We ran DFT-HSE06 on interstitial H (charge 0; as H on metal; nearest metals Zn at 1.8 Å, In at 2.1 Å, In at 2.7 Å, Ga at 3.2 Å and In at 3.5 Å) in InGaZnO₄ quenched into the amorphous state at 270 K ps⁻¹ (remark: not checked against measurements; a learned potential made the glass; the structure isn't a minimum in HSE06) and found that its energy gained per defect on disproportionation into the two neighbouring charge states, positive if this form is never stable, hydride only at -1 is 2.38 eV.